HSE predicts that SrCo3O(PO4)3 (No. 11) has a calculated direct gap Eg^dir of 2.38 eV. r²SCAN gives YRuP (No. 189) (remark: metallic, and in good metals electrons carry most of the heat) a B/G ratio of 1.81, a longitudinal speed of sound of 6.09 km/s, a sound velocity vT (shear mode) of 3.44 km/s, a mean sound velocity vm of 3.83 km/s, a TD of 443 K and a minimum lattice thermal conductivity of 1.1 W/mK.